- monoclinic ZrO2 in P21/c, complex of an O vacancy defect and a C dopant on an O site, charge -2, on the O site with 4 Zr at 2.15 to 2.27 Å, atom: Zr with 5 O at 2.09 to 2.26 Å and 1 C at 2.14 Å, 2.1 Å from the defect: DFT (r2SCAN) Bader charge of Zr (ground state) 2.29 e, change in the Bader charge of Zr (from the perfect crystal) -0.37 e
- bare Si(100) in the p(2×2) buckled-dimer reconstruction, Zr atom (bonded to 4 Cl, and to 2 Si of the surface) of intact adsorbed ZrCl4, coverage 0.85 per nm²: r²SCAN on r²SCAN+rVV10 geometries (remark: partly dissociated, with a bond stretched by over 18%; at best metastable, as a reacted form is lower) Bader charge of Zr (ground state) 2.03 e
- alpha-quartz SiO2 in P3221, complex of interstitial H and a Zr dopant on a Si site, charge +1, atom: Zr with 4 O at 1.91 to 2.13 Å, part of the defect: DFT (r2SCAN) Bader charge of Zr (ground state) 2.63 e
- ZrHfO4 in Pc, complex of an O vacancy defect and a N dopant on an O site, polar orthorhombic phase, Hf and Zr in alternate (001) planes, charge +1, on the O site with 2 Hf at 2.04 to 2.13 Å and 1 Zr at 2.17 Å and the O site with 2 Hf at 2.13 to 2.25 Å and 2 Zr at 2.13 to 2.26 Å, atom: Zr with 5 O at 2.06 to 2.17 Å and 1 N at 2.13 Å, 2.1 Å from the defect: DFT (r2SCAN) Bader charge of Zr (ground state) 2.58 e, change in the Bader charge of Zr (from the perfect crystal) -0.09 e
- lone zirconium atom on a free-standing one-layer 1H-WS2 membrane with one missing S atom in the top face, where it lands from below: r²SCAN+rVV10 Bader charge of Zr 1.37 e, Hirshfeld moment of Zr 1.56 μB, net spin moment 2 μB, shortest Zr-S distance 2.44 Å, shortest Zr-W distance 3.19 Å
- one Zr atom on free-standing graphene with a six-atom hole (one ring) whose 6 rim atoms are replaced by N, where it lands: r²SCAN+rVV10 Bader charge of Zr 1.77 e, Hirshfeld moment of Zr 1.37 μB, net spin moment 2 μB, shortest Zr-N distance 2.21 Å
- Ru in Fm-3m, Zr on Ru's site at the intrinsic stacking fault on (111): r²SCAN (VASP) Bader charge of Zr (on the site nearest the fault plane) 1.5 e, shortest Zr-Ru distance (on the site nearest the fault plane) 2.711 Å, displacement of Zr off its site (on the site nearest the fault plane) 0.04 Å, Bader charge of Zr (far from the fault) 1.6 e, shortest Zr-Ru distance (far from the fault) 2.754 Å, displacement of Zr off its site (far from the fault) 0.00 Å
- AlSb in F-43m, zirconium replacing aluminum at the intrinsic stacking fault on the (111) plane, charge +1: r²SCAN (VASP) Bader charge of Zr (on the site nearest the fault plane) 1.6 e, shortest Zr-Sb distance (on the site nearest the fault plane) 2.817 Å, displacement of Zr off its site (on the site nearest the fault plane) 0.07 Å, Bader charge of Zr (far from the fault) 1.5 e, shortest Zr-Sb distance (far from the fault) 2.813 Å, displacement of Zr off its site (far from the fault) 0.00 Å
- O-enriched TiN(001)/monoclinic ZrO2(010)/TiN(001) heterostructure (O excess of 5.5 nm⁻²), Zr atom (bonded to 7 O at 2.08 to 2.34 Å; 2.6 Å from the defect's centre; 2.9 Å into the monoclinic ZrO2(010) from the electrode's outer plane) at interstitial H (2.0 Å into the monoclinic ZrO2(010) from the electrode's outer plane) in a stack: DFT (r2SCAN) (remark: one small model of the interface) Bader charge of Zr (ground state) 2.68 e, gain of electrons on the atom with a core hole (in the bands within about 1 eV of the Fermi level) 0.57
- InAs in F-43m, Zr on In's site at the antiphase boundary on (110), after sliding sideways from the ideal structure, charge +1: DFT (r2SCAN) Bader charge of Zr (on the site nearest the fault plane) 1.62 e, distance from Zr to its nearest atom (on the site nearest the fault plane) 2.579 Å, Bader charge of Zr (far from the fault) 1.78 e, distance from Zr to its nearest atom (far from the fault) 2.615 Å
- orthorhombic Hf0.5Zr0.5O2 capacitor with TiN(111) electrodes, Zr atom (bonded to 4 O at 2.19 to 2.31 Å and 1 Ti at 2.97 Å; 2.5 Å into the orthorhombic Hf0.5Zr0.5O2 from the electrode's outer plane that the polarization points towards) in a stack: DFT (r2SCAN) (remark: one small model of the interface; the stack's own moments are left out) Bader charge of Zr (ground state) 1.20 e, gain of electrons on the atom with a core hole (in the bands within about 1 eV of the Fermi level) 0.85